Calculated properties

S on Si's site next to Te on Si's site in diamond cubic Si (Fd-3m) (charge +1, spin 1/2, about Cs symmetry, nucleus: Te with 3 Si at 2.56 to 2.57 Å, part of the defect, 4.04 Å from the atom with the most spin) was studied in hybrid DFT (HSE06) (remark: probably depends on the cell's size; sensitive to the k-mesh; the isotropic part lacks core polarization; in a test radical the isotropic part was over 25% off the all-electron value), where its principal ¹²⁵Te hyperfine value (smallest in size) equals -720 MHz, its principal ¹²⁵Te hyperfine value (middle in size) equals -722 MHz and its principal ¹²⁵Te hyperfine value (largest in size) equals -741 MHz.